crystal & case & theory & remark & result \\
\hline
2×1-reconstructed silicon (100) surface with each dimer capped by one OH and one H, every OH at the same end along the row & reaction O-H* + Ti(NMe2)4 → O-Ti(NMe2)3* + HNMe2 (first ligand exchange), 1.18 nm² cell & HSE06-D3(BJ)//r2SCAN+rVV10 & its k-points omit Γ, so the gap may be too wide & computed thin-slab band gap with surface states for the starting surface 1.99 eV; E_HOMO − E_vac of the slab before the reaction step -5.25 eV; slab LUMO energy relative to vacuum before the reaction step -3.26 eV; computed thin-slab band gap including surface states at the transition state 2.00 eV; computed electronic gap of the thin slab model with its surface states following the reaction and release of any volatile product 1.99 eV; energy of the slab's highest occupied state with respect to vacuum after reaction and desorption of any gaseous byproduct -4.63 eV \\
H/Si0.5Ge0.5(100)-(2×1) at a coverage of one H on each dimer atom & etch step (*Ge)(*Si)Si(OH)2 + H2O(g) + H2O(g) → (*Si)Si(OH)3 + *GeH + H2O(g) (H2O breaking the Si-Ge back bond, with a second H2O as the proton's relay; once the site has reacted with 1 H2O), at the Si that starts bonded to O at 1.64, O at 1.65, Si at 2.36 and Ge at 2.40 Å, whose 2.40 Å bond breaks, 1.22 nm² cell & HSE06-D3(BJ)//r2SCAN+rVV10 & its k-points omit Γ, so the gap may be too wide; one random arrangement of the alloy & computed electronic band gap of the thin slab prior to the step, with surface states included 2.10 eV; E_HOMO − E_vac of the slab before reaction -5.21 eV; lowest unoccupied level of the slab relative to the vacuum level before reaction -3.10 eV; computed band gap of the thin slab at the transition state, including surface states 1.78 eV; computed E_LUMO − E_HOMO of the reacted thin slab (surface states counted, any gas product removed) 2.19 eV; slab HOMO energy vs. vacuum after reaction, with any gas-phase product removed -5.39 eV \\
β-Si3N4(0001) with 6.0 × 10¹⁴ OH/cm² and 6.0 × 10¹⁴ NH/cm² & etch step (*N)2Si(OH)2 + H2O(g) → (*N)Si(OH)3 + *NH (H2O breaking the Si-N back bond; once the site has reacted with 1 H2O; the site also has a dative bond to *NH2), 1.50 nm² cell & HSE06-D3(BJ)//r2SCAN+rVV10 & one edge is a state of the slab's back; the surface is metastable, as it has a lower form & computed electronic band gap of the thin slab prior to the step, with surface states included 5.02 eV; E_HOMO − E_vac of the slab before reaction -7.06 eV; lowest unoccupied level of the slab relative to the vacuum level before reaction -2.04 eV; computed band gap of the thin slab at the transition state, including surface states 4.99 eV \\
low-cristobalite SiO2(101) carrying 4.9 single silanol (≡Si–OH) sites per nm² & etch step (*O)SiF3 + ClF3(g) → *OClF2 + SiF4(g) (ClF3 breaking the last Si-O back bond; once the site has reacted with 2 HF), 1.63 nm² cell & HSE06-D3(BJ)//r2SCAN+rVV10 & - & computed electronic band gap of the thin slab prior to the step, with surface states included 7.73 eV; E_HOMO − E_vac of the slab before reaction -9.20 eV; lowest unoccupied level of the slab relative to the vacuum level before reaction -1.47 eV; computed E_LUMO − E_HOMO of the reacted thin slab (surface states counted, any gas product removed) 4.99 eV; slab HOMO energy vs. vacuum after reaction, with any gas-phase product removed -9.34 eV; lowest unoccupied energy level of the slab relative to vacuum after the reaction step and removal of any gaseous product -4.35 eV \\
Ge(111) with a single bromine atom chemisorbed on each first-layer germanium atom & etch step (*Ge)3GeBr + HF(g) → (*Ge)2GeBrF + *GeH (HF breaking the Ge-Ge back bond), 1.25 nm² cell & r2SCAN+rVV10 & its k-points omit Γ, so the gap may be too wide; other bonds change too; the product probably lies well above its usual form & computed energy gap E_g of the thin slab with its surface states after reaction, before product desorption 1.43 eV \\